Calculated properties

When the hydrogen–platinum neutral-atom pair in isolation (head-on impact, CM-frame energies, lowest electronic state obtained) is calculated with scalar-relativistic Hartree-Fock (remark: not checked against measurements), the r<sub>min</sub> at 300 eV is 0.375 angstrom, the r<sub>min</sub> at 1000 eV is 0.2251 angstrom and the r<sub>min</sub> at 3000 eV is 0.1313 angstrom. We ran scalar-relativistic PBE0 on the nitrogen–iron neutral-atom pair in isolation (head-on impact, CM-frame energies, lowest electronic state obtained) (remark: not checked against measurements) and found that its r<sub>min</sub> at 1000 eV is 0.356 angstrom and its r<sub>min</sub> at 3000 eV is 0.2211 angstrom. When the technetium–thallium neutral-atom pair in isolation (head-on impact, CM-frame energies, lowest electronic state obtained) is calculated with scalar-relativistic ωB97M-V (remark: not checked against measurements), the r<sub>min</sub> at 300 eV is 0.988 angstrom, the r<sub>min</sub> at 1000 eV is 0.744 angstrom and the r<sub>min</sub> at 3000 eV is 0.544 angstrom. When the aluminum–cobalt neutral-atom pair in isolation (head-on impact, CM-frame energies, lowest electronic state obtained) is calculated with scalar-relativistic r²SCAN (remark: not checked against measurements; r2SCAN's free Co atom has a configuration that isn't the lowest in CCSD(T)), the r<sub>min</sub> at 1 eV is 1.640 angstrom, the r<sub>min</sub> at 3 eV is 1.535 angstrom, the r<sub>min</sub> at 10 eV is 1.343 angstrom, the r<sub>min</sub> at 30 eV is 1.113 angstrom and the r<sub>min</sub> at 100 eV is 0.875 angstrom. We ran scalar-relativistic ωB97M-V on the zinc–cadmium neutral-atom pair in isolation (head-on impact, CM-frame energies, lowest electronic state obtained) (remark: not checked against measurements) and found that its r<sub>min</sub> at 1000 eV is 0.624 angstrom and its r<sub>min</sub> at 3000 eV is 0.4513 angstrom. When the gallium–yttrium neutral-atom pair in isolation (head-on impact, CM-frame energies, lowest electronic state obtained) is calculated with scalar-relativistic r²SCAN (remark: not checked against measurements), the r<sub>min</sub> at 1 eV is 2.055 angstrom, the r<sub>min</sub> at 3 eV is 1.902 angstrom, the r<sub>min</sub> at 10 eV is 1.641 angstrom, the r<sub>min</sub> at 30 eV is 1.371 angstrom, the r<sub>min</sub> at 100 eV is 1.078 angstrom and the r<sub>min</sub> at 300 eV is 0.829 angstrom. We ran scalar-relativistic ωB97M-V on the iron–lead neutral-atom pair in isolation (head-on impact, CM-frame energies, lowest electronic state obtained) (remark: not checked against measurements) and found that its r<sub>min</sub> at 300 eV is 0.897 angstrom, its r<sub>min</sub> at 1000 eV is 0.661 angstrom and its r<sub>min</sub> at 3000 eV is 0.4819 angstrom. We ran scalar-relativistic PBE0 on the neon–technetium neutral-atom pair in isolation (head-on impact, CM-frame energies, lowest electronic state obtained) (remark: not checked against measurements) and found that its r<sub>min</sub> at 1000 eV is 0.4762 angstrom and its r<sub>min</sub> at 3000 eV is 0.3112 angstrom. When an isolated pair of neutral O and Y atoms (lowest electronic state found, head-on collision, by centre-of-mass energy) is calculated with scalar-relativistic Hartree-Fock (remark: not checked against measurements), the r<sub>min</sub> at 1000 eV is 0.4309 angstrom and the r<sub>min</sub> at 3000 eV is 0.2799 angstrom. We ran scalar-relativistic r²SCAN on the nitrogen–krypton neutral-atom pair in isolation (head-on impact, CM-frame energies, lowest electronic state obtained) (remark: not checked against measurements) and found that its r<sub>min</sub> at 1000 eV is 0.4041 angstrom and its r<sub>min</sub> at 3000 eV is 0.2563 angstrom. We ran scalar-relativistic r²SCAN on the silver–cesium neutral-atom pair in isolation (head-on impact, CM-frame energies, lowest electronic state obtained) (remark: not checked against measurements) and found that its r<sub>min</sub> at 1 eV is 2.200 angstrom, its r<sub>min</sub> at 3 eV is 2.040 angstrom, its r<sub>min</sub> at 10 eV is 1.787 angstrom, its r<sub>min</sub> at 30 eV is 1.525 angstrom, its r<sub>min</sub> at 100 eV is 1.236 angstrom and its r<sub>min</sub> at 300 eV is 0.991 angstrom. When an isolated pair of neutral Y and Pd atoms (lowest electronic state found, head-on collision, by centre-of-mass energy) is calculated with scalar-relativistic r²SCAN (remark: not checked against measurements), the r<sub>min</sub> at 1000 eV is 0.676 angstrom and the r<sub>min</sub> at 3000 eV is 0.4779 angstrom. When an isolated pair of neutral Ti and Tc atoms (lowest electronic state found, head-on collision, by centre-of-mass energy) is calculated with scalar-relativistic ωB97M-V (remark: not checked against measurements), the r<sub>min</sub> at 1 eV is 1.521 angstrom, the r<sub>min</sub> at 3 eV is 1.467 angstrom, the r<sub>min</sub> at 10 eV is 1.357 angstrom, the r<sub>min</sub> at 30 eV is 1.206 angstrom, the r<sub>min</sub> at 100 eV is 0.996 angstrom and the r<sub>min</sub> at 300 eV is 0.797 angstrom. When an isolated pair of neutral F and Ta atoms (lowest electronic state found, head-on collision, by centre-of-mass energy) is calculated with scalar-relativistic PBE0 (remark: not checked against measurements; lacks spin-orbit coupling, which matters here), the r<sub>min</sub> at 1 eV is 1.379 angstrom, the r<sub>min</sub> at 3 eV is 1.342 angstrom, the r<sub>min</sub> at 10 eV is 1.248 angstrom, the r<sub>min</sub> at 30 eV is 1.100 angstrom and the r<sub>min</sub> at 100 eV is 0.888 angstrom. When the lithium–vanadium neutral-atom pair in isolation (head-on impact, CM-frame energies, lowest electronic state obtained) is calculated with scalar-relativistic Hartree-Fock (remark: not checked against measurements), the r<sub>min</sub> at 1 eV is 2.093 angstrom, the r<sub>min</sub> at 3 eV is 1.636 angstrom, the r<sub>min</sub> at 10 eV is 1.195 angstrom, the r<sub>min</sub> at 30 eV is 0.907 angstrom, the r<sub>min</sub> at 100 eV is 0.630 angstrom and the r<sub>min</sub> at 300 eV is 0.4195 angstrom. We ran scalar-relativistic CCSD(T) on an isolated pair of neutral K and Re atoms (lowest electronic state found, head-on collision, by centre-of-mass energy) (remark: not checked against measurements; lacks spin-orbit coupling, which matters here) and found that its r<sub>min</sub> at 3 eV is 2.058 angstrom, its r<sub>min</sub> at 10 eV is 1.661 angstrom, its r<sub>min</sub> at 30 eV is 1.380 angstrom and its r<sub>min</sub> at 100 eV is 1.082 angstrom.